DFT results

Calculations on antiperovskite Sr3PbO in Pm-3m with r²SCAN0 (remark: doubtful: the cell isn't fully relaxed) yield a computed band gap of 1.0 eV.
Calculations on Bi2STeBr2 in P3m1 with r²SCAN+D3(BJ) yield a mean electron mass of 0.69 m_e.